r2SCAN gives trigonal Ge2Mo3Sn (space group P3m1) a mean atomic volume of 21 Å³/atom. SevenNet-l3i5 (machine-learned potential) gives tetragonal BaNNa (space group I4mm) a heat of formation of 0.3 eV per atom. WC gives cubic SiZr (space group Fm-3m) a mean density of states in a window of roughly ±0.2 eV centred on EF of 0.255 states/eV per atom and a Fermi velocity averaged over the Fermi surface of 4.379 10⁵ m/s. r2SCAN predicts that NbVMn2 (space group Cmmm) has a mean density of states in a window of roughly ±0.4 eV centred on EF of 0.400 states/eV per atom. HISS gives Y2ScPt6Pd3 (space group C2/m) (+1.5% biaxial strain in the (010) plane) a mean atomic volume of 17 Å³/atom. TPSS predicts that trigonal N4Nb2WZr (space group P3m1) has a mean density of states in a window of roughly ±0.2 eV centred on EF of 0.410 states/eV per atom. r2SCAN gives tetragonal Ag4GePd4 (space group I4/mmm) a lattice parameter a of 8.214 Å, a unit-cell edge length c of 4.251 Å, a D_calc of 10.76 g cm⁻³ and an average nearest-neighbor distance ⟨dNN⟩ of 2.691 Å. LAK predicts that cubic AgAlF6In2 (space group Fm-3m) has a reciprocal of the direction-averaged inverse hole effective mass of 2.018 m₀.